DFT results

1. HfSnTe4 in Cmc21, Se substituting for Te (site 4 of 4), 1 in 24: DFT (LDA) calculated gap between filled and empty levels 0.102 eV
2. Sn2Si3C2Ge3 in C2, neutral Si vacancy defect (site 1 of 2), 30-atom supercell: hybrid DFT (HSE06) calculated gap between filled and empty levels 0.000 eV
3. K3Cd3OCl8 in P1, dopants on mutually distant sites: DD-r²SCANH calculated gap between filled and empty levels 4.580 eV, net spin moment of the cell 2 μB, largest spin moment on one atom 0.886 μB
4. WSnS4 in P-3m1, neutral Sn vacancy, 48-atom cell: r²SCAN+rVV10 calculated gap between filled and empty levels 0.000 eV
5. OsRuP4 (osmium ruthenium phosphide) in P2/m, Co substituting for Ru, 1/8 substitution: DFT (LDA) (remark: doubtful: the moment doesn't fit the electron count, so bands are partly filled on this k-mesh) calculated gap between filled and empty levels 0.000 eV
6. pilsenite (Bi4Te3): DFT-PBEsol calculated gap between filled and empty levels 0.000 eV
7. stannite Cu2CdSnSe4 in I-42m: Hartree-Fock calculated gap between filled and empty levels 6.962 eV
8. In2Ga4P3Sb3 in P3m1, Al substituting for Ga (next to 3 P and 1 Sb), with 6.25% aluminum: hybrid DFT (HSE06) calculated gap between filled and empty levels 0.059 eV
9. MgBi2O6 in P42/mnm: DFT-PBEsol calculated gap between filled and empty levels 0.000 eV
10. Ba3HfFe2O9 (barium hafnium iron oxide) in P-3m1, neutral Fe vacancy defect, 30-atom supercell: SOGGA11-X (remark: doubtful) calculated gap between filled and empty levels 0.000 eV
11. In3N2As in P3m1, Ge substituting for As (site 2 of 2), 1/6 substitution: hybrid DFT (HSE06) calculated gap between filled and empty levels 0.000 eV
12. Ge3Sb2Se2Te4 in Cm, neutral antisite Se on the Sb sublattice (site 2 of 2), 33-atom supercell: hybrid DFT (HSE06) calculated gap between filled and empty levels 0.000 eV